Compound; Symmetry; Theory; States at the Fermi level [per eV per atom]
BaGe6; Cmcm; r2SCAN meta-GGA; 0.31
HfZrGe; I4/mmm; r2SCAN meta-GGA; 0.61